Calculated properties

Compound & Symmetry & Case & Method & Remark & Lowest Γ-point phonon frequency excluding acoustic modes (imaginary reported as negative) [cm⁻¹] \\
\hline
Ta2P3 & No. 62 & - & PET-OMAD-S (machine-learned potential) & - & 42.65 \\
K2Ag2SeTe & No. 99 & - & GGA-PBE & - & 11.17 \\
MoGeO4 & No. 65 & - & SevenNet-0 (machine-learned potential) & doubtful: it relaxed to a cell whose proportions differ from the given one's by over 8% & 113.5 \\
ordered PbSe0.5Te0.5 & No. 123 & ε = +1.5% along [110], all other strain components zero & GGA-PBE & - & -55.17 \\